Formula, Case, Functional, Remark, Result
amorphous InZnO_x (In/Zn = 1/2), "O atom (neighbours Zn at 1.96 Å (which has 4 O), Zn at 1.99 Å (4 O), In at 2.17 Å (6 O), Zn at 2.21 Å (5 O)), defect-free, quenched sample 1, 1 eV broadening, energy scale calibrated to ZnO's measured peak", r²SCAN with a full core hole, such values missed their lab check; a learned potential made the glass, leading-edge position of the O K-edge XAS at σ_abs = 0.25 Mb 531.53 eV; normalized first moment of the O K-edge XAS spectrum over 528–548 eV 538.33 eV; energy position of peak 1 of 4 in the O K-edge X-ray absorption near-edge structure 534.9 eV; energy of the 2nd of 4 maxima in the oxygen K-edge X-ray absorption spectrum 537.4 eV; energy position of peak 3 of 4 in the O K-edge absorption spectrum 541.5 eV; oxygen K-edge absorption peak energy (4th of 4 peaks) 545.2 eV
amorphous InGaO_x (In/Ga = 1/5), "O atom (neighbours Ga at 1.84 Å (which has 4 O), Ga at 1.90 Å (5 O), Ga at 1.98 Å (6 O)), defect-free, quenched sample 1, 1 eV broadening, energy scale calibrated to ZnO's measured peak", LAK with a full core hole on r²SCAN geometries, such values missed their lab check; a learned potential made the glass, leading-edge position of the O K-edge XAS at σ_abs = 0.25 Mb 532.25 eV; normalized first moment of the O K-edge XAS spectrum over 528–548 eV 539.12 eV; energy position of peak 1 of 3 in the O K-edge X-ray absorption near-edge structure 535.3 eV; energy of the 2nd of 3 maxima in the oxygen K-edge X-ray absorption spectrum 539.7 eV; energy position of peak 3 of 3 in the O K-edge absorption spectrum 541.7 eV
amorphous Ga-Zn oxide (Ga:Zn = 1:1), "O atom (neighbours Ga at 1.89 Å (which has 4 O), Ga at 1.94 Å (5 O), Zn at 1.99 Å (3 O), Zn at 2.18 Å (4 O); 2.5 Å from the defect) at an O vacancy (charge 0; the missing O was bonded to 1 Ga and 3 Zn; nearest metals Zn at 1.5 Å, Ga at 1.7 Å, Zn at 1.8 Å, Zn at 2.5 Å and Ga at 3.3 Å), 1 eV broadening, energy scale calibrated to ZnO's measured peak", r²SCAN with half a core hole, such values missed their lab check; a learned potential made the glass, leading-edge position of the O K-edge XAS at σ_abs = 0.25 Mb 532.73 eV; normalized first moment of the O K-edge XAS spectrum over 528–548 eV 539.34 eV; energy position of peak 1 of 4 in the O K-edge X-ray absorption near-edge structure 534.7 eV; energy of the 2nd of 4 maxima in the oxygen K-edge X-ray absorption spectrum 538.6 eV; energy position of peak 3 of 4 in the O K-edge absorption spectrum 544.2 eV; oxygen K-edge absorption peak energy (4th of 4 peaks) 546.9 eV
"amorphous multicomponent oxide with In, Ga and Zn cations in a mole ratio of 2:1:3", "O atom (neighbours Ga at 1.85 Å (which has 4 O), Zn at 2.06 Å (3 O), In at 2.12 Å (5 O), Zn at 2.16 Å (4 O); 2.47 Å from the defect) at an O vacancy (charge 0; the missing O was bonded to 1 Ga and 2 Zn; nearest metals Ga at 1.4 Å, Zn at 1.5 Å, Zn at 2.1 Å, Zn at 3.1 Å and In at 3.5 Å), 1 eV broadening, energy scale calibrated to ZnO's measured peak", r²SCAN with a full core hole, such values missed their lab check; a learned potential made the glass, leading-edge position of the O K-edge XAS at σ_abs = 0.25 Mb 531.90 eV; normalized first moment of the O K-edge XAS spectrum over 528–548 eV 538.68 eV; energy position of peak 1 of 3 in the O K-edge X-ray absorption near-edge structure 534.8 eV; energy of the 2nd of 3 maxima in the oxygen K-edge X-ray absorption spectrum 537.6 eV; energy position of peak 3 of 3 in the O K-edge absorption spectrum 540.7 eV
amorphous GaZnO_x (Ga/Zn = 5/1), "O atom (neighbours Ga at 1.87 Å (which has 4 O), Ga at 1.95 Å (5 O), Ga at 2.02 Å (5 O)), defect-free, quenched sample 8, 1 eV broadening, energy scale calibrated to ZnO's measured peak", LAK with a full core hole on r²SCAN geometries, such values missed their lab check; a learned potential made the glass, leading-edge position of the O K-edge XAS at σ_abs = 0.25 Mb 532.60 eV; normalized first moment of the O K-edge XAS spectrum over 528–548 eV 538.82 eV; energy position of peak 1 of 4 in the O K-edge X-ray absorption near-edge structure 534.0 eV; energy of the 2nd of 4 maxima in the oxygen K-edge X-ray absorption spectrum 537.6 eV; energy position of peak 3 of 4 in the O K-edge absorption spectrum 541.8 eV; oxygen K-edge absorption peak energy (4th of 4 peaks) 546.5 eV
amorphous InZnO_x (In/Zn = 5/1), "O atom (neighbours Zn at 1.93 Å (which has 4 O), In at 2.05 Å (5 O), In at 2.13 Å (6 O)), defect-free, quenched sample 5, 1 eV broadening, energy scale calibrated to ZnO's measured peak", LAK with a full core hole on r²SCAN geometries, such values missed their lab check; a learned potential made the glass, leading-edge position of the O K-edge XAS at σ_abs = 0.25 Mb 531.33 eV; normalized first moment of the O K-edge XAS spectrum over 528–548 eV 537.95 eV; energy position of peak 1 of 3 in the O K-edge X-ray absorption near-edge structure 534.5 eV; energy of the 2nd of 3 maxima in the oxygen K-edge X-ray absorption spectrum 537.6 eV; energy position of peak 3 of 3 in the O K-edge absorption spectrum 539.6 eV
"amorphous multicomponent oxide with In, Ga and Zn cations in a mole ratio of 2:1:1", "O atom (neighbours In at 2.10 Å (which has 6 O), Zn at 2.11 Å (4 O), In at 2.13 Å (6 O), In at 2.15 Å (5 O)), defect-free, quenched sample 7, 1 eV broadening, energy scale calibrated to ZnO's measured peak", LAK with a full core hole on r²SCAN geometries, such values missed their lab check; a learned potential made the glass, leading-edge position of the O K-edge XAS at σ_abs = 0.25 Mb 531.55 eV; normalized first moment of the O K-edge XAS spectrum over 528–548 eV 538.42 eV; energy position of peak 1 of 2 in the O K-edge X-ray absorption near-edge structure 534.0 eV; energy of the 2nd of 2 maxima in the oxygen K-edge X-ray absorption spectrum 538.2 eV
amorphous InGaO_x (In/Ga = 2/1), "O atom (neighbours Ga at 1.84 Å (which has 4 O), In at 2.10 Å (5 O), In at 2.11 Å (5 O)), defect-free, quenched sample 8, 1 eV broadening, energy scale calibrated to ZnO's measured peak", r²SCAN with a full core hole, such values missed their lab check; a learned potential made the glass, leading-edge position of the O K-edge XAS at σ_abs = 0.25 Mb 532.14 eV; normalized first moment of the O K-edge XAS spectrum over 528–548 eV 538.37 eV; energy position of peak 1 of 2 in the O K-edge X-ray absorption near-edge structure 533.9 eV; energy of the 2nd of 2 maxima in the oxygen K-edge X-ray absorption spectrum 535.6 eV
"amorphous multicomponent oxide with In, Ga and Zn cations in a mole ratio of 1:1:4", "O atom (neighbours Ga at 1.85 Å (which has 4 O), Zn at 1.89 Å (4 O), Zn at 1.92 Å (4 O)), defect-free, quenched sample 5, 1 eV broadening, energy scale calibrated to ZnO's measured peak", r²SCAN with half a core hole, such values missed their lab check; a learned potential made the glass, leading-edge position of the O K-edge XAS at σ_abs = 0.25 Mb 532.21 eV; normalized first moment of the O K-edge XAS spectrum over 528–548 eV 539.01 eV; energy position of peak 1 of 3 in the O K-edge X-ray absorption near-edge structure 535.9 eV; energy of the 2nd of 3 maxima in the oxygen K-edge X-ray absorption spectrum 543.3 eV; energy position of peak 3 of 3 in the O K-edge absorption spectrum 546.2 eV
"amorphous multicomponent oxide with In, Ga and Zn cations in a mole ratio of 2:3:1", "O atom (neighbours Ga at 1.94 Å (which has 5 O), Ga at 2.06 Å (5 O), In at 2.23 Å (5 O), In at 2.37 Å (6 O)), defect-free, quenched sample 8, 1 eV broadening, energy scale calibrated to ZnO's measured peak", r²SCAN with half a core hole, such values missed their lab check; a learned potential made the glass, leading-edge position of the O K-edge XAS at σ_abs = 0.25 Mb 531.96 eV; normalized first moment of the O K-edge XAS spectrum over 528–548 eV 538.73 eV; energy position of peak 1 of 3 in the O K-edge X-ray absorption near-edge structure 534.2 eV; energy of the 2nd of 3 maxima in the oxygen K-edge X-ray absorption spectrum 536.2 eV; energy position of peak 3 of 3 in the O K-edge absorption spectrum 540.8 eV
"amorphous multicomponent oxide with In, Ga and Zn cations in a mole ratio of 1:3:2", "O atom (of a hydroxyl; neighbours Ga at 1.91 Å (which has 4 O), Ga at 1.94 Å (5 O); H at 0.997 Å; 1.0 Å from the defect) at interstitial H (charge +1; as a hydroxyl; nearest metals Ga at 2.4 Å, Ga at 2.5 Å, Ga at 2.5 Å, Zn at 2.6 Å and In at 3.1 Å), 1 eV broadening, energy scale calibrated to ZnO's measured peak", r²SCAN with half a core hole, such values missed their lab check; a learned potential made the glass, leading-edge position of the O K-edge XAS at σ_abs = 0.25 Mb 534.30 eV; normalized first moment of the O K-edge XAS spectrum over 528–548 eV 540.64 eV; energy position of peak 1 of 2 in the O K-edge X-ray absorption near-edge structure 536.4 eV; energy of the 2nd of 2 maxima in the oxygen K-edge X-ray absorption spectrum 540.8 eV
amorphous InGaO_x (In/Ga = 1/2), "mean spectrum of 8 random O atoms, defect-free, quenched sample 4, 1 eV broadening, energy scale calibrated to ZnO's measured peak", r²SCAN with half a core hole, such values missed their lab check; a learned potential made the glass, leading-edge position of the O K-edge XAS at σ_abs = 0.25 Mb 532.22 eV; normalized first moment of the O K-edge XAS spectrum over 528–548 eV 538.95 eV; energy position of peak 1 of 2 in the O K-edge X-ray absorption near-edge structure 534.9 eV; energy of the 2nd of 2 maxima in the oxygen K-edge X-ray absorption spectrum 540.0 eV
"amorphous multicomponent oxide with In, Ga and Zn cations in a mole ratio of 3:1:2", "O atom (neighbours Ga at 1.92 Å (which has 5 O), Zn at 2.07 Å (4 O), In at 2.12 Å (4 O), Zn at 2.25 Å (5 O); 3.31 Å from the defect) at an O vacancy (charge 0; the missing O was bonded to 3 In; nearest metals In at 1.9 Å, In at 1.9 Å, In at 2.3 Å, Zn at 3.5 Å and Zn at 3.5 Å), 1 eV broadening, energy scale calibrated to ZnO's measured peak", r²SCAN with a full core hole, such values missed their lab check; a learned potential made the glass, leading-edge position of the O K-edge XAS at σ_abs = 0.25 Mb 531.34 eV; normalized first moment of the O K-edge XAS spectrum over 528–548 eV 538.23 eV; energy position of peak 1 of 4 in the O K-edge X-ray absorption near-edge structure 531.8 eV; energy of the 2nd of 4 maxima in the oxygen K-edge X-ray absorption spectrum 535.1 eV; energy position of peak 3 of 4 in the O K-edge absorption spectrum 539.9 eV; oxygen K-edge absorption peak energy (4th of 4 peaks) 546.4 eV
"amorphous multicomponent oxide with In, Ga and Zn cations in a mole ratio of 1:2:1", "O atom (neighbours Ga at 1.80 Å (which has 4 O), Ga at 1.97 Å (5 O), Zn at 2.03 Å (4 O), Zn at 2.49 Å (5 O); 2.17 Å from the defect) at an O vacancy (charge +2; the missing O was bonded to 2 Ga and 2 Zn; nearest metals Ga at 2.1 Å, Zn at 2.2 Å, Zn at 2.5 Å, Ga at 2.6 Å and Ga at 3.4 Å), 1 eV broadening, energy scale calibrated to ZnO's measured peak", r²SCAN with half a core hole, such values missed their lab check; a learned potential made the glass, leading-edge position of the O K-edge XAS at σ_abs = 0.25 Mb 531.96 eV; normalized first moment of the O K-edge XAS spectrum over 528–548 eV 539.04 eV; energy position of peak 1 of 3 in the O K-edge X-ray absorption near-edge structure 535.3 eV; energy of the 2nd of 3 maxima in the oxygen K-edge X-ray absorption spectrum 539.5 eV; energy position of peak 3 of 3 in the O K-edge absorption spectrum 543.7 eV
"amorphous multicomponent oxide with In, Ga and Zn cations in a mole ratio of 2:1:2", "O atom (neighbours Ga at 1.86 Å (which has 4 O), Zn at 2.00 Å (4 O), In at 2.19 Å (5 O), In at 2.57 Å (4 O); 2.23 Å from the defect) at an O vacancy (charge 0; the missing O was bonded to 2 In and 1 Ga; nearest metals In at 1.5 Å, In at 2.0 Å, Ga at 2.1 Å, Ga at 3.2 Å and Zn at 3.4 Å), 1 eV broadening, energy scale calibrated to ZnO's measured peak", LAK with a full core hole on r²SCAN geometries, such values missed their lab check; a learned potential made the glass, leading-edge position of the O K-edge XAS at σ_abs = 0.25 Mb 531.78 eV; normalized first moment of the O K-edge XAS spectrum over 528–548 eV 538.45 eV; energy position of peak 1 of 4 in the O K-edge X-ray absorption near-edge structure 533.2 eV; energy of the 2nd of 4 maxima in the oxygen K-edge X-ray absorption spectrum 535.8 eV; energy position of peak 3 of 4 in the O K-edge absorption spectrum 541.9 eV; oxygen K-edge absorption peak energy (4th of 4 peaks) 544.6 eV
amorphous GaZnO_x (Ga/Zn = 2/1), "O atom (neighbours Ga at 1.83 Å (which has 5 O), Ga at 1.88 Å (5 O), Zn at 1.91 Å (4 O)), defect-free, quenched sample 7, 1 eV broadening, energy scale calibrated to ZnO's measured peak", r²SCAN with a full core hole, such values missed their lab check; a learned potential made the glass, leading-edge position of the O K-edge XAS at σ_abs = 0.25 Mb 532.73 eV; normalized first moment of the O K-edge XAS spectrum over 528–548 eV 539.22 eV; energy position of peak 1 of 2 in the O K-edge X-ray absorption near-edge structure 534.8 eV; energy of the 2nd of 2 maxima in the oxygen K-edge X-ray absorption spectrum 546.1 eV